Computed values

According to PBEsol (partly with r²SCAN force constants) + T-matrix and Boltzmann transport, an interstitial boron atom (B(i)) in diamond (C) (charge -1, no free-carrier scattering) (remark: the same calculation in r2SCAN missed its lab check on dopants that give free carriers; from a small supercell, whose images affect the defect strongly) has a lattice thermal conductivity at 300 K (1e17 defects/cm³) of 2300 W/(m K), a lattice thermal conductivity at 300 K (1e18 defects/cm³) of 2210 W/(m K), a lattice thermal conductivity at 300 K (1e19 defects/cm³) of 1670 W/(m K), a lattice thermal conductivity at 300 K (1e20 defects/cm³) of 800 W/(m K) and a lattice thermal conductivity at 300 K (1e21 defects/cm³) of 321 W/(m K).
At the HSE06 (partly with r²SCAN force constants) + T-matrix and Boltzmann transport level, Hf on Ga's site in beta-Ga2O3 [C2/m] (octahedral Ga site, charge +1, no free-carrier scattering, 1e20 defects/cm³, averaged over directions) (remark: the same calculation in r2SCAN missed its lab check on dopants that give free carriers) shows a lattice thermal conductivity at 300 K (with only the defect's mass change) of 14.0 W/(m K).
At the HSE06 (partly with r²SCAN force constants) + T-matrix and Boltzmann transport level, antimony replacing carbon (Sb(C)) in zinc blende SiC (charge +1, no free-carrier scattering, 1e20 defects/cm³) (remark: the same calculation in r2SCAN missed its lab check on dopants that give free carriers; the defect's scattering is probably a little low; may not be converged in the phonon mesh) shows a lattice thermal conductivity at 300 K (with only the defect's force-constant change) of 327 W/(m K).
According to PBEsol (partly with r²SCAN force constants) + T-matrix and Boltzmann transport, germanium replacing aluminum (Ge(Al)) in α-Al2O3 (charge +1, no free-carrier scattering, 1e20 defects/cm³, averaged over directions) (remark: the same calculation in r2SCAN missed its lab check on dopants that give free carriers) has a lattice thermal conductivity at 300 K (with only the defect's mass change) of 31.6 W/(m K).
According to HSE06 (partly with r²SCAN force constants) + T-matrix and Boltzmann transport, B on Ga's site in ZnInGaO4 [R3m] (ordered model, charge +2, B relaxed off the site, no free-carrier scattering, 1e20 defects/cm³, averaged over directions) (remark: the same calculation in r2SCAN missed its lab check on dopants that give free carriers; the defect's scattering is probably a little low; the real, disordered material conducts heat much less well) has a lattice thermal conductivity at 300 K (with only the defect's force-constant change) of 15.8 W/(m K).
According to HSE06 (partly with r²SCAN force constants) + T-matrix and Boltzmann transport, germanium replacing gallium (Ge(Ga)) in GaN (charge +1, no free-carrier scattering, 1e20 defects/cm³) (remark: the same calculation in r2SCAN missed its lab check on dopants that give free carriers; the defect's scattering is probably a little low) has a lattice thermal conductivity at 300 K (perpendicular to c) of 215 W/(m K) and a lattice thermal conductivity at 300 K (along c) of 206 W/(m K).
At the PBEsol (partly with r²SCAN force constants) + T-matrix and Boltzmann transport level, sulfur replacing nitrogen (S(N)) in zinc blende BN (charge +1, no free-carrier scattering, 1e20 defects/cm³) (remark: the same calculation in r2SCAN missed its lab check on dopants that give free carriers; the defect's scattering is probably a little low) shows a lattice thermal conductivity at 300 K (with only the defect's force-constant change) of 730 W/(m K).
According to r²SCAN + T-matrix and Boltzmann transport, platinum replacing aluminum (Pt(Al)) in AlN (charge -3, Pt relaxed off the site, no free-carrier scattering, 1e20 defects/cm³, averaged over directions) (remark: this method missed its lab check on dopants that give free carriers; the defect's scattering is probably a little low) has a lattice thermal conductivity at 300 K (with only the defect's force-constant change) of 127 W/(m K).
At the HSE06 (partly with r²SCAN force constants) + T-matrix and Boltzmann transport level, carbon replacing gallium (C(Ga)) in GaAs (charge +1, no free-carrier scattering, 1e20 defects/cm³) (remark: the same calculation in r2SCAN missed its lab check on dopants that give free carriers; the defect's scattering is probably a little low) shows a lattice thermal conductivity at 300 K (with only the defect's force-constant change) of 33.6 W/(m K).
At the HSE06 (partly with r²SCAN force constants) + T-matrix and Boltzmann transport level, phosphorus replacing silicon (P(Si)) in zinc blende Ge0.5Si0.5 [F-43m, No. 216] (ordered model, charge +1, no free-carrier scattering, 1e20 defects/cm³) (remark: the same calculation in r2SCAN missed its lab check on dopants that give free carriers; the real, disordered material conducts heat much less well) shows a lattice thermal conductivity at 300 K (free paths limited by boundaries to 20 nm) of 10.2 W/(m K), a lattice thermal conductivity at 300 K (free paths limited by boundaries to 100 nm) of 27.8 W/(m K) and a lattice thermal conductivity at 300 K (free paths limited by boundaries to 1000 nm) of 67.2 W/(m K).
At the PBEsol (partly with r²SCAN force constants) + T-matrix and Boltzmann transport level, Fe on In's site in zinc-blende InP [F-43m] (neutral, 5 unpaired electrons, 1e20 defects/cm³) (remark: the same calculation in r2SCAN missed its lab check; leaves out scattering by the defect's spin or reorientation) shows a lattice thermal conductivity at 300 K (with only the defect's mass change) of 34.6 W/(m K) and a lattice thermal conductivity at 300 K (with only the defect's force-constant change) of 34.5 W/(m K).
According to PBEsol (partly with r²SCAN force constants) + T-matrix and Boltzmann transport, an interstitial sodium atom (Na(i)) in Ge (charge +1, no free-carrier scattering, 1e20 defects/cm³) (remark: the same calculation in r2SCAN missed its lab check on dopants that give free carriers; the host's gap nearly or wholly closes in this functional) has a lattice thermal conductivity at 300 K (with only the defect's force-constant change, as if it had no mass) of 40.5 W/(m K).
At the PBEsol (partly with r²SCAN force constants) + T-matrix and Boltzmann transport level, iron replacing boron (Fe(B)) in c-BAs (neutral, 1 unpaired electron) (remark: the same calculation in r2SCAN missed its lab check; leaves out scattering by the defect's spin or reorientation; rough, as its spin state depends on the k-points) shows a lattice thermal conductivity at 300 K (1e17 defects/cm³) of 1220 W/(m K), a lattice thermal conductivity at 300 K (1e18 defects/cm³) of 1000 W/(m K), a lattice thermal conductivity at 300 K (1e19 defects/cm³) of 413 W/(m K) and a lattice thermal conductivity at 300 K (1e20 defects/cm³) of 82.7 W/(m K).